DFT results

Within r2SCANh, zinc gallium titanium oxide (Zn8Ga15TiO32) [R-3m] is found to have a ΔEf of -2.08 eV/atom.

KWTeO4F3 [P2_1/c] (spin polarization neglected) was studied in DFT (r2SCAN), where its ΔEf equals -2.27 eV/atom.

InGeTe3 [P-31m] was studied in r2SCAN+rVV10, where its ΔEf equals -0.27 eV/atom.

Within DFT (r2SCAN), sodium strontium tantalum oxide (NaSrTa2O6) [Cmmm] is found to have a ΔEf of -3.04 eV/atom.

Within r2SCAN+rVV10, YAgSe2 [P212121] is found to have a ΔEf of -1.42 eV/atom.

barium ruthenium molybdenum oxide (Ba24RuMo7O48) [P-1] was studied in DFT (r2SCAN), where its ΔEf equals -2.75 eV/atom.

titanium niobium carbide (TiNbC2) [R-3m] was studied in DFT (r2SCAN), where its ΔEf equals -0.84 eV/atom.

Within r2SCAN+rVV10, Ba3Au3Zn intermetallic [Cmcm] is found to have a ΔEf of -0.63 eV/atom.

N2S3O2 [C2/c] was studied in r2SCAN+rVV10, where its ΔEf equals -0.16 eV/atom.

Within r2SCAN+U, Li12MgFe3(HPO4)4(PO4)4 [P-1] is found to have a ΔEf of -2.38 eV/atom.

strontium lanthanum iron oxide (Sr2LaFe3O9) [P-3m1] was studied in DFT (r2SCAN), where its ΔEf equals -2.46 eV/atom.

Within r2SCAN+U, Ba16ZnSc7Mo8O48 [I4mm] is found to have a ΔEf of -3.05 eV/atom.